DFT results

delta-Al$_{3}$Ni$_{2}$ (10$\bar{1}$0) [P$\bar{3}$m1, No. 164], thickness t = 3.5 Å by DFT (PBE) => surface energy 2.1 J/m2
Cd4HgTe5 [R3m], (11-20) surface, 4.6 Å film by MACE-MPA-0 (machine-learned potential) => surface energy 0.1 J/m2
rhombohedral Ag1 Al1 Te2 (11$\bar{2}$0) [R$\bar{3}$m, No. 166], thickness t = 8.2 Å by DFT (PBE) => surface energy 0.0 J/m2
trigonal Al1 In1 P2 (11$\bar{2}$0) [P3m1, No. 156], thickness t = 6.0 Å by DFT (PBE) (remark: doubtful: it includes the strain energy of another functional's geometry) => surface energy 0.7 J/m2
hcp Li (0001) [P6$_{3}$/mmc, No. 194], thickness t = 5.1 Å by rSCAN => surface energy 0.5 J/m2
brookite (TiO$_{2}$), (010) surface, thickness t = 4.6 Å by PET-OMat-S (machine-learned potential) => surface energy 0.6 J/m2; vs lab value: TiO2 (brookite, Pbca): mean surface energy 1 J/m² (calorimetry)
rock-salt InN (110) [Fm$\bar{3}$m, No. 225], thickness t = 6.6 Å by MACE-MPA-0 (machine-learned potential) => surface energy 1.5 J/m2
orthorhombic Ge1 O4 Ti1 (010) [Cmmm, No. 65], thickness t = 9.6 Å by MACE-MPA-0 (machine-learned potential) => surface energy 0.9 J/m2
orthorhombic As1 Ga1 In2 P2 (010) [Imm2, No. 44], thickness t = 18.4 Å by MACE-MPA-0+D3(BJ) (machine-learned potential) => surface energy 0.9 J/m2
orthorhombic Ge1 Ni1 Pd1 Si1 (010) [Pmn2$_{1}$, No. 31], thickness t = 10.9 Å by PET-OMat-S (machine-learned potential) => surface energy 1.2 J/m2
Ga5AlN6 [P31m], (10-10) surface, 9.5 Å film by PET-OMAD-S+D3(BJ) (machine-learned potential) => surface energy 2.3 J/m2
tetragonal Al1 In4 P5 (100) [I$\bar{4}$, No. 82], thickness t = 4.6 Å by PBE+D3(BJ) (remark: doubtful: it includes the strain energy of another functional's geometry) => surface energy 1.1 J/m2